Simulation summary

Crystal & Symmetry & Case & Functional & Remark & Result \\
\hline
Sn3S5Te & P31m, trigonal & - & vdW-DF-cx & - & hole mass (harmonic mean over directions) 0.733 m_e \\
MgSn3O4 & I4mm, tetragonal & - & r2SCAN+D3(BJ) & - & hole mass (harmonic mean over directions) 0.931 m_e \\
fcc Ar & - & - & LDA & doubtful & hole mass (harmonic mean over directions) 3.239 m_e \\
AgPbI3 & Cmcm, orthorhombic & - & AM05 & - & hole mass (harmonic mean over directions) 0.556 m_e \\
Sc2GaAl2N5 & I-4m2, tetragonal & - & v2-sregTM & doubtful & hole mass (harmonic mean over directions) 0.948 m_e \\
C3Se8 & P-1, triclinic & at 1 GPa & r2SCAN+D3(BJ) & - & hole mass (harmonic mean over directions) 0.867 m_e \\
Sr2NiF6 & Cmce, orthorhombic & - & PBEsol & doubtful & hole mass (harmonic mean over directions) 4.651 m_e \\
Pb2SnTiO6 & Fm-3m, cubic & - & r²SCAN & - & hole mass (harmonic mean over directions) 0.574 m_e \\
Bi3InS6 & R3m & - & rev-vdW-DF2 & - & hole mass (harmonic mean over directions) 0.706 m_e \\
urea (CH4N2O) & P-421m & at 2 GPa & r2SCAN+D3(BJ) & - & hole mass (harmonic mean over directions) 4.460 m_e \\
CaF2 & Fm-3m, cubic & +1% uniaxial strain along [111], other dimensions held & WC & - & hole mass (harmonic mean over directions) 1.973 m_e \\
Al7N3Sb2As2 & P1, triclinic & - & PBEsol & - & hole mass (harmonic mean over directions) 0.866 m_e; median energy of the optical transitions 3.372 eV \\